transition-state theory on ωB97M-V//r²SCAN+rVV10 run on amorphous SiO2 with 4.1 OH per nm², reaction O-H* + Ru(tmm)(CO)3 → O-Ru(CO)3(tmm·H)* (Ru(tmm)(CO)3 = tricarbonyl(trimethylenemethane)ruthenium) at a full inhibitor layer of butyl(dimethylamino)dimethylsilane (bound by SiMe2(nBu)(NMe2) + H* → SiC6H15* + C2H7N; 2.1 per nm²), 1.45 nm² cell, gas at 10 Pa (remark: not checked against measurements; from a constrained structure, not a true saddle; one patch of a glass that a learned potential made; the slab has a lower form; with estimated vibrations) finished: Ea(from adsorbed state, 250 °C) in the Arrhenius rate law = 1.53 eV, base-10 logarithm of the unimolecular rate constant from the adsorbed state in s⁻¹ at 250 °C = -2.8, log10 of the backward rate constant (s⁻¹) at 250 °C = 2.0, log10 of the forward turnover frequency in s⁻¹ at 250 °C, neglecting the reverse reaction = -12.7